First-principles data

## bare W(110), W(CO)6 adsorbed, 1.13 nm² cell
optB88-vdW//r2SCAN+rVV10 results
remark: not checked against measurements; the adsorbed molecule has a nearly broken bond
molecular adsorption energy, E(surface + molecule) − E(surface) − E(molecule): -4.42 eV

## amorphous SiO2 with 4.1 OH per nm², MoO2Cl2 adsorbed on a full inhibitor layer of CF3COOH (bound by CF3COOH + OH* → C2O2F3* + H2O; 3.4 per nm²), 1.45 nm² cell
optB88-vdW//r2SCAN+rVV10 results
remark: not checked against measurements; one patch of a glass that a learned potential made; the slab has a lower form
molecular adsorption energy, E(surface + molecule) − E(surface) − E(molecule): -0.53 eV